Computed values

[r²SCAN] Ta8Nb2MnMo (I4/mmm): cell volume per atom = 17.2 Å^3/atom
[MS-PBEl] ReNiSn (F-43m): formation enthalpy = 0.54 eV/atom